Computed values

At the PBEsol level, Ge2NbTiZr2 in #115 shows a resistivity at 300 K of 31 μΩ cm.
At the HSE06+BSE level, AlIn2N5Sc2 in #160 shows a refractive index at 589 nm with excitons of 2.811.